Within r2SCAN, GaIn3Al4N8 in Cm, no. 8 is found to have a mixing energy relative to AlGaN2 and AlInN2 in the P3m1 structure of 9.973 meV atom⁻¹.

Within SevenNet-l3i5+D3(BJ) (machine-learned potential), Al2InGaN4 in Cm is found to have a mixing energy relative to AlGaN2 and AlInN2 in the P3m1 structure of 4.160 meV atom⁻¹.